Calculated properties

| compound | space group | system | method | remark | result | measured |
|---|---|---|---|---|---|---|
| Mo3ScCo8 | P-1, no. 2 | pair arrangement: intermediate | HSE12s | - | electronic DOS in a window of about ±0.4 eV centered on the Fermi energy 0.515 states/eV per atom | - |
| MgMoF6 | C2/m | sheet, 1 layer | GW (G0W0@r²SCAN) | doubtful: the run may have ended in a false, metastable or unconverged electronic or spin state | calculated band-gap energy 4.76 eV | - |
| (100) Ir3Cu4Al3 surface | P2/m, no. 10 | 16.9-Å-thick slab | HSE06 hybrid DFT | - | E_vac − E_F 4.55 eV | - |
| TiCoRhAl | I-4m2, no. 119 | - | MACE-MPA-0 (machine-learned potential) | - | bulk elastic modulus 193 GPa | - |
| CdSnS2 | P63mc | (11-20) surface, 6.0 Å film | DFT-LDA | - | ionisation energy 5.36 eV | - |
| magnesium boron nitride (Mg3BN3) | P4/mmm, no. 123 | Cu_Mg center (5-fold site), 1 out of 24 | HSE06 hybrid DFT | doubtful | total spin moment m_s of the cell 1 μ_B | - |
| Hf5Al2N3 | R-3m | neutral N vacancy (site 1 of 2), 40-atom cell | r²SCAN+SOC | - | electronic DOS in a window of about ±0.4 eV centered on the Fermi energy 0.407 states/eV per atom | - |
| calcium fluoride (CaF2) | Fm-3m, no. 225 | (311) surface plane, 4.9-Å-thick slab | HSEsol | - | ionisation energy 8.10 eV | CaF2 (Fm-3m): ionisation energy = 11.96 eV (printed as work function, Fermi energy plus half the gap) |
| (11-20) ordered Hg0.5Zn0.5O surface | R-3m, no. 166 | 8.0-Å-thick slab | HSE06 hybrid DFT | - | surface energy 0.35 J m⁻² | - |
| Cd5B3O9Cl | Cm, no. 8 | V_Cd^{×} center (next to 2 Cl and 4 O), 36-atom simulation cell, with respect to the elemental phases | rev-vdW-DF2 | doubtful: it includes the strain energy of another functional's geometry | formation energy E_f 4.43 eV | - |
| Sc3RuAg2 | - | (110) slab, film thickness ~9 Å, plane indexed on the ordered lattice | GGA-PBEsol | - | lattice constant a 4.587 angstrom; cell length b 10.34 angstrom; average nearest-neighbor distance 2.754 angstrom; geometric thickness (center to center of the outermost atoms) 7.017 angstrom | - |
| (100) Mg4PdAl surface | I422, no. 97 | 6.7-Å-thick slab | DFT-LDA | - | calculated band-gap energy 0.00 eV | - |